1. tetragonal SrS2(100)/trigonal CaZn2As2(10-11) interface: r2SCAN+rVV10 work of separation 0.66 J/m², shortest distance across 2.34 Å, interface dipole -0.22 eV
2. NaCl-type ThP(100)/CsCl-type YAg(100) interface: r2SCAN+rVV10 work of separation 1.72 J/m², shortest distance across 2.75 Å, contact potential -0.37 eV
3. RhTe on a ZnO(0001) substrate: r2SCAN with HSE06 band edges (remark: this method failed its lab check) electron barrier -0.51 eV, hole barrier 3.01 eV
4. a-Si0.8Zn0.2O1.8 on 4H-SiC: r2SCAN with hybrid band edges (remark: a learned potential made the glass) hole barrier 3.019 eV
5. cubic Laves phase NdMg2(111)/cubic NdB6(111) interface: r2SCAN+rVV10 work of separation 2.48 J/m², shortest distance across 2.78 Å, contact potential -0.79 eV
6. Ni3Sb on a ZnO(10-10) substrate: r2SCAN with HSE06 band edges (remark: this method failed its lab check) electron barrier 0.11 eV, hole barrier 2.39 eV
7. crystalline W3TiN4 in contact with a-HfSiO4, with 2 O/nm² at the interface: r²SCAN (remark: a learned potential made the glass) work function of the parted electrode 4.549 eV, unrelaxed work of separation 2.074 J/m²
8. amorphous Zr1O1.71N0.19 on monolayer WSe2: dielectric-dependent PBE0 (remark: a learned potential made the glass; this method failed its lab check) computed insulator gap 4.737 eV
9. PtSn on a 4H-SiC(0001) substrate: r2SCAN with HSE06 band edges (remark: this method failed its lab check) electron barrier 1.87 eV, hole barrier 1.27 eV
10. orthorhombic TiSi(001)/hexagonal Si3N4(0001) interface: r2SCAN+rVV10 (remark: this method failed a lab check: work of separation) work of separation 2.90 J/m²
11. hexagonal CdS(10-10) on tetragonal SnF4(001): r2SCAN+rVV10 with HSE06 band edges valence offset (film less substrate) 5.00 eV, conduction offset (film less substrate) 1.65 eV
12. orthorhombic InI(010)/monoclinic ZnAs2(100) interface: r2SCAN+rVV10 work of separation 0.36 J/m², shortest distance across 2.77 Å, interface dipole -0.27 eV
13. Mg2Er on Ge(110): r2SCAN with HSE06 band edges (remark: this method failed its lab check; 4f levels left out) electron barrier 0.66 eV, hole barrier -0.01 eV
14. Cmcm TiSi2(010) on I4/mmm Ca4Sb2O(001): r2SCAN+rVV10 shortest distance across 2.89 Å, interface dipole 0.92 eV
15. single-layer MoSi2N4 in contact with VS2: r2SCAN+rVV10 with HSE06 band edges (remark: this method failed a lab check: a barrier's change between two contacts, against spectra) electron barrier 1.915 eV, hole barrier 0.462 eV
16. NiB on a β-Ga2O3(010) substrate: r2SCAN with HSE06 band edges (remark: this method failed its lab check) electron barrier 0.35 eV, hole barrier 3.84 eV